DFT results

crystal & system & functional & remark & jump distance [Å] & greatest start-to-end displacement of an atom of the glass matrix in the activated hop [Å] & single-hop migration barrier from the shallower site (coarser settings) [eV] & hopping barrier for that one jump from its deeper minimum, using coarser settings [eV] \\
\hline
borophosphosilicate glass with three B and two P to 14 Si (modelled as Si28B6P4O75) & one CH4 molecule, at one cell's bottleneck, in a ring of 7 Si, 1 B, 3 P and 11 O atoms, centred 2.22 Å from the nearest atom of the undisturbed glass, closest contact H to O 2.15 Å & r2SCAN+rVV10 & the glass is a bond-switching model & 3.9 & 0.7 & 0.51 & 0.94 \\